Calculated properties

According to DD-PBE0 on HSE06 geometries, a nearest-neighbor Al_Zr–Ta_Hf pair in ordered Hf0.5Zr0.5O2 (space group Pc) (polar orthorhombic phase, Hf and Zr in alternate (001) planes, charge +1, spin 1/2, about C1 symmetry, nucleus: Hf with 7 O at 2.01 to 2.32 Å, 2.32 Å from the atom with the most spin) (remark: a lower, rearranged state exists) has a Voronoi spin population of the atom of -0.007 electrons.